Compound & Space group & System & Functional & Remark & Result \\
\hline
bare Co(0001) & - & reaction MoO2Cl2 → MoO2Cl* + Cl* at a full inhibitor layer of (dimethylamino)trimethylsilane (bound by SiMe3(NMe2) → SiC5H14N* + ½ H2; 2.0 per nm²), less one molecule per cell,, 1.47 nm² cell & optB88-vdW//r2SCAN+rVV10 & not checked against measurements & ΔE$_{rxn}$ (separated reactants → adsorbed products) -3.08 eV \\
amorphous mixed oxide of indium, gallium and zinc in the atomic proportions 10:1:1 & - & O atom (bonded to 4 In; 3.47 Å from the defect) at interstitial H (charge -1; as H on metal; nearest metals In at 1.9 Å, In at 2.0 Å, Ga at 2.8 Å, Ga at 3.0 Å and In at 3.1 Å) & r2SCAN meta-GGA & not checked against measurements; a learned potential made the glass; usually not the lowest form at this charge; without the cell's charged background, about 0.2 eV higher per unit of positive charge; with the core hole its sign may differ & initial-state ΔBE(O 1s) vs. the O mean in the defect-free film 0.23 eV; O 1s binding energy shift without final-state effects, relative to the same atom in the absence of the defect -0.03 eV \\
thermal Rh ALD on Rh(111) with [Rh(hfac)(CO)$_2$] as precursor and CH$_3$CH$_2$OH as co-reactant & - & doses: 10 Pa for 2 s then 100 Pa for 10 s, with 5 s purges, hfac: hexafluoroacetylacetonate & a mean-field microkinetic model on optB88-vdW//rev-vdW-DF2 (worse than guessing on published processes) & this model missed its lab check; the model has no sink for the precursor's carbon, so any that stays limits growth; no growth of Rh, with solid C favoured; that may be false, as this functional puts deposition too far uphill; not yet steady & net Rh GPC at 100 °C 0.0062 atoms/nm² \\
amorphous SiO2 with 4.1 OH per nm² & - & reaction O-H* + RuCp2 → O-Ru(C5H5)* + CpH (RuCp2 = bis(cyclopentadienyl)ruthenium) at a full inhibitor layer of butylphosphonic acid (bound by BuPO3H2 + OH* → PC4H10O3* + H2O; 3.4 per nm²), 1.45 nm² cell, gas at 10 Pa & transition-state theory on ωB97M-V//r2SCAN+rVV10 & not checked against measurements; a structure isn't fully relaxed; from a constrained structure, not a true saddle; one patch of a glass that a learned potential made; the final products' energy is unknown; the slab has a lower form; with estimated vibrations & log10(r$_{net}$ / s⁻¹) per site at 150 °C, competing reactions neglected -73.8; log10(r$_{net}$ / s⁻¹) per site at 250 °C, competing reactions neglected -59.9; log10(r$_{net}$ / s⁻¹) per site at 350 °C, competing reactions neglected -50.4 \\
clean (110)-oriented NiAl surface & - & surface Al atom (bonded to 6 Ni and 4 Al, and to I of the adsorbate; level with the adsorbate-free surface's top heavy atom; one of 2 alike) beside reacted TiI4 (split into I3Ti (on Ni) and I (on Al and Ni)), θ = 1.08 nm⁻² & r2SCAN on r2SCAN+rVV10 geometries & other products may be lower & Bader charge on Al in the ground state 1.59 e; Bader charge on Al in the core-hole state, including the charge of the hole 0.01 e \\
sphalerite-structure AlN:Sc (41.7 at.% of cations) & - & zero pressure, one Al$_{28}$Sc$_{20}$N$_{48}$ SQS & DFT (PBEsol) & - & lattice parameter a 4.572 Å \\
first intermediate on the reaction path for Ge–Si cleavage by HF$_2$⁻(aq) in SiGe modeled as the Ge(OH)$_3$-SiH$_3$ cluster & - & 3 further explicit waters, etchant at 1 mol/L, associative path; at this point: adduct & B3LYP-D4/C-PCM & - & Ge–Si distance to the leaving group 2.389 Å; Ge–F distance to the incoming group 1.972 Å; angle between the newly bound group and the leaving group at the reaction center 88 degrees \\
KAu$_4$Sn$_6$ & Fddd, #70 & r2SCAN-optimized geometry with lattice parameters a < b < c & r2SCAN + spin-orbit coupling & - & specific Sharvin conductance, (001) plane 0.149 ×10¹⁵ S/m²; specific Sharvin conductance, (100) plane 0.298 ×10¹⁵ S/m²; specific Sharvin conductance, (010) plane 0.299 ×10¹⁵ S/m²; specific Sharvin conductance, (110) plane 0.304 ×10¹⁵ S/m²; specific Sharvin conductance, (101) plane 0.287 ×10¹⁵ S/m²; specific Sharvin conductance, (011) plane 0.287 ×10¹⁵ S/m² \\
reaction intermediate for Si–O bond cleavage by OH⁻ in the SiO$_2$ cluster model Si(OH)$_3$-OSi(OH)$_3$ in aqueous solution & - & 1 further explicit water, etchant at 1 mol/L, associative path; at this point: adduct & B3LYP-D4/C-PCM & - & Si–O distance to the leaving group 1.764 Å \\
the Σ13 (320)[001] symmetric tilt grain boundary in L12 Al3Sc & - & - & r2SCAN meta-GGA & a lower structure may exist & largest cavity radius, center to nearest nucleus 2.33 Å \\
the reaction CH2CHCCH* → CH2CHCC* + H* on Mo(321) & - & - & rev-vdW-DF2 & this method missed its lab check & forward activation barrier from the adsorbed reactant 0.90 eV; TS energy vs. gas-phase reactant -4.13 eV \\
single H2O inserted into amorphous In-Ga-Zn oxide (1:1:4 cation ratio) as an intact molecule or an OH pair & - & - & DD-PBE0 & a learned potential made the glass; not checked against measurements, and a related check on crystals missed & standard deviation over sites beside voids of the energy as two hydroxyls less that as the whole molecule 0.63 eV \\
amorphous In-Ga-Zn oxide (In:Ga:Zn = 3:2:1) & - & Ga atom (bonded to 5 O; 3.95 Å from the defect) at an O vacancy holding one H (charge -1; as H on metal; the missing O was bonded to 2 In and 1 Zn; nearest metals In at 2.0 Å, Zn at 2.3 Å, In at 2.5 Å, Ga at 2.8 Å and Ga at 3.4 Å) & LAK on r2SCAN geometries & such values missed their lab check; a learned potential made the glass; it may ionize in a larger cell; metals trap two of the electrons, and in HSE06 such forms are almost never as stable as charge +1 & ⁷¹Ga quadrupolar coupling constant C_Q 14.8 MHz \\
bare amorphous InGaZnO$_4$ substrate & - & C atom (bonded to H, 2 C and Co; one of 5 alike) of intact adsorbed CoCp(CO)2, θ = 0.86 nm⁻² & PBEsol ΔSCF on r2SCAN+rVV10 geometries & its lab check passed, but had no case like this; one small patch, and a learned potential made the glass; a bond of the surface opens & C 1s BE (vs. E$_{vac}$ of the adsorbate-free surface, one-point calibration to experiment) 290.85 eV \\
antipolar Pbca ZrO$_2$ (210) slab in vacuum (3 cation layers) & - & Miller indices referred to a 10.1 × 5.3 × 5.1 Å cell, clean surface & PBEsol on r2SCAN+rVV10 geometries & not checked against measurements & parent-crystal ΔE vs. bulk monoclinic (P21/c) 41.0 meV per cation \\
amorphous TiO2 with 4.1 OH per nm² & - & reaction O-[C4H12NSi]* + MoCl5 → O-MoCl4* + [C4H12NSi]Cl* at a full inhibitor layer of bis(dimethylamino)dimethylsilane (bound by SiMe2(NMe2)2 + H* → SiC4H12N* + C2H7N; 2.0 per nm²), 1.46 nm² cell, gas at 10 Pa & transition-state theory on rev-vdW-DF2//r2SCAN+rVV10 & not checked against measurements; one patch of a glass that a learned potential made; the adsorbed precursor is ionized, so this holds only at about one per cell; with estimated vibrations & log10(k/s⁻¹) from the adsorbed state at 400 °C 5.4 \\
the gas-phase reaction SiCl2(NHMe2) → SiCl2 + HNMe2 & - & - & ωB97M(2)//PBE0-D3(BJ) & not checked against measurements & BDE at 298 K 119.2 kJ/mol \\
β-Si3N4(0001) with 6.0 OH and 6.0 NH per nm² & - & reaction O-H* + Ru(EtCp)2 → O-Ru(EtCp)* + EtCpH (Ru(EtCp)2 = bis(ethylcyclopentadienyl)ruthenium) at a full inhibitor layer of bis(dimethylamino)dimethylsilane (bound by SiMe2(NMe2)2 + H* → SiC4H12N* + C2H7N; 2.0 per nm²), less one molecule per cell,, 1.50 nm² cell & r2SCAN+rVV10 & not checked against measurements; the slab has a lower form & ΔE$_{rxn}$ (separated reactants → adsorbed products) 0.25 eV; E(separated products) − E(separated reactants) 1.91 eV \\
substitutional Ti at the Nb site 0.7 Å below the Si-terminated NbSi$_2$(10$\bar{1}$2) surface & - & - & BEEF-vdW on rescaled rev-vdW-DF2 geometries & the same calculation in rev-vdW-DF2 missed its lab check on pure metals & energy to replace one niobium atom with titanium using the elemental solids as reservoirs -0.04 eV; E$_{seg}$ (vs. equivalent site 4.1 Å deep, negative when this site is preferred) -0.14 eV \\
H_i in a-In-Zn-O (In:Zn = 5:1) & - & mean value over samples & HSE06 hybrid DFT & a learned potential made the glass; not checked against measurements; the RPA puts such levels lower in energy & +1/-1 charge-state transition level measured downward from the CBM (each charge at its preferred site, non-hydride configurations excluded at -1) -1.31 eV \\
the first transition state in the aqueous cleavage of the Si-O bond of Si(CH3)3-OH (a cluster model of a low-k organosilicate) by F⁻ & - & 3 further explicit waters, etchant at 1 mol/L, associative path; at this point: Si-F forms & ωB97M-V/SMD//B3LYP-D4 & - & Wiberg bond index of the Si–O bond to the leaving group 0.57; partial charge on the central Si from IAO population analysis 1.56 e; partial charge on the leaving oxygen from intrinsic atomic orbital analysis -0.85 e; Si-F Wiberg bond order (forming bond) 0.15 \\
Si dangling bond (backed by two O and one Ge) near the interface of SiO2 on Ge(001) & - & 1.1 Å into the amorphous SiO2 from interface 2, total charge 0, reaction: Si• + HF → Si-F + H & HSE06 hybrid DFT & one path at one site in one model; the released atom ends up bonded, not free; not checked against measurements & activation barrier in the forward direction 0.19 eV \\
gas-phase reaction Al(iPr-amd)(C2H5)2 → Al(C2H5)2 + iPr-amd & - & iPr-amd: N,N'-diisopropylacetamidinate & r2SCAN-D4//PBE0-D3(BJ) & not checked against measurements & heat of reaction, ΔH, at 298 K 487.2 kJ/mol \\
α-Al$_2$O$_3$(0001) (hydroxylated, 15.3 μ-OH/nm²) & - & ordered monolayer of the silanetriol C10H7F17O3Si (O-H* + R-Si(OH)3 → O-Si(OH)2R* + H2O, R = 1H,1H,2H,2H-perfluorodecyl), 3.41 molecules per square nanometre, with 2 in the computational cell & r2SCAN+rVV10 on rev-vdW-DF2 geometries & not checked against measurements; the silanes aren't cross-linked & per-molecule reaction energy ΔE$_r$ (from the uncoated surface and gaseous reactant, ΔE$_r$ < 0 favorable) -1.22 eV \\
polar orthorhombic (Pca21) HfO2 with Ti on 6.25% of the cation sites & - & (111) film at -3% biaxial strain, one quasi-random Hf30Ti2O64 cell, uniform polarization reversal with oxygen crossing the cation planes, through Pbcm & r2SCAN+rVV10 & - & mean anion displacement relative to the cations 0.638 Å; effective charge per anion over the polarization reversal path -2.03 e \\
amorphous InZnO_x (In/Zn = 1/3) & - & Zn atom (bonded to 4 O; 2.95 Å from the defect) at interstitial H (charge -1; as a hydroxyl; nearest metals Zn at 2.6 Å, In at 2.7 Å, In at 2.8 Å, Zn at 2.9 Å and Zn at 2.9 Å) & LAK on r2SCAN geometries & such values missed their lab check; a learned potential made the glass; it may ionize in a larger cell; metals trap two of the electrons, and in HSE06 such forms are almost never as stable as charge +1 & C_Q(⁶⁷Zn) -28.3 MHz \\
clean (110)-oriented GaAs surface & - & adsorbed product of the step HfCl4 → HfCl3* + Cl*, θ = 0.74 nm⁻² & r2SCAN on r2SCAN+rVV10 geometries & the product may have lower forms & vacuum level (VL) shift due to the adsorbate, referenced to the adsorbate-free surface 0.05 eV \\
isolated neutral He–Cu diatomic system & - & lowest state found, E$_{int}$/V$_{nn}$, with V$_{nn}$ the nuclear repulsion energy & scalar-relativistic r2SCAN & not checked against measurements & screening function χ at an internuclear separation of 1.2 Å 0.00431; screening function χ at an internuclear separation of 1.3 Å 0.00290; screening function χ at an internuclear separation of 1.4 Å 0.00203; screening function χ at an internuclear separation of 1.5 Å 0.00150; screening function χ at an internuclear separation of 1.6 Å 0.00116; screening function χ at an internuclear separation of 1.8 Å 0.000791 \\
SrPdSi & P2$_1$3, #198 & relaxed using the r2SCAN functional & r2SCAN meta-GGA & - & ⟨v$_F$⟩ 5.51 ×10⁵ m/s \\
clean (100)-oriented TiN surface & - & C atom (bonded to O and Co) of intact adsorbed CoCp(CO)2, θ = 0.86 nm⁻² & RPBE ΔSCF on r2SCAN+rVV10 geometries & its lab check passed, but had no case like this; partly dissociated, with a bond stretched by over 18% & binding energy of the C 1s photoemission line (zero at the Fermi level, calibrated using one measured line) 285.92 eV \\
clean Cu(111) & - & inhibitor layer of trichloro(propyl)silane (bound by Si(nPr)Cl3 → SiC3H7Cl2* + Cl*), supercell area of 1.48 nm² & RPBE//r2SCAN+rVV10 & r2SCAN+rVV10 missed its lab check on layers' densities and losses & reaction energy per added molecule from 0 to 0.7 per nm² 0.60 eV; reaction energy per added molecule from 0.7 to 1.3 per nm² 0.64 eV; reaction energy per added molecule from 1.3 to 2 per nm² 1.11 eV; reaction energy per added molecule from 2 to 2.7 per nm² 2.51 eV \\
a-InGaZnO (In:Ga:Zn = 1:3:2) with one O atom replaced by N & - & O site, defect-free cell: d(O–Ga) = 1.79 Å, d(O–Zn) = 1.94, 2.10 Å, d(O–In) = 2.41 Å & HISS & a learned potential made the glass; not checked against measurements, and a related check on crystals missed; a single hole may be bound too weakly; one site in one model; includes a lasting rearrangement of the glass & (0/+) charge transition level below the CBM 1.30 eV; (0/+) charge transition level above the VBM 2.47 eV \\